[DFT-PBEsol] ordered Mo0.5W0.5O3 [P4/n] (remark: doubtful): mean electron mass = 0.25 electron masses
[hybrid DFT (HSE06)] Ga2GeSe [I-42d]: mean electron mass = 0.06 electron masses
[DFT (r2SCAN)] CdSnCl6 (cadmium tin chloride) [R-3]: mean electron mass = 0.52 electron masses
[DFT (r2SCAN)] BeZnSnSiP4 [I-4]: mean electron mass = 0.30 electron masses